Compound; Symmetry; System; Functional; Remark; Result
monoclinic HfO2; -; F–In complex (F_O–In_Hf), O site, CN = 3 (Hf), d_avg = 2.08 Å, M = 1 μB (q = -1), 0 μB (q = -2); DD-r²SCAN; "one charge is never the lowest (negative U); it has rearranged away from the named sites; one vibration describes it poorly; the host also self-traps holes; such values missed their lab check"; emission width at 0 K (hole capture at charge -2) 0.45 eV
Si; -; Al–Si complex (Al_Si–Si_i), μ_tot(q = +2) = 1 μB, μ_tot(q = +1) = 0 μB; DD-r²SCAN; "it has rearranged away from the named sites; such values missed their lab check"; "emission width at 0 K (electron capture at charge +2) 0.04 eV; emission width at 0 K (hole capture at charge +1) 0.04 eV"
ordered Hf0.5Zr0.5O2; Pc, No. 7; Hf vacancy (V_Hf), μ_tot(q = -3) = 1 μB, μ_tot(q = -4) = 0 μB; HISS; "one charge is never the lowest (negative U); such values missed their lab check"; emission width at 0 K (electron capture at charge -3) 0.62 eV
AlN; -; substitutional W on the Al site (W_Al), μ_tot(q = +3) = 0 μB, μ_tot(q = +2) = 1 μB; r2SCAN; such values missed their lab check; emission width at 0 K (electron capture at charge +3) 0.51 eV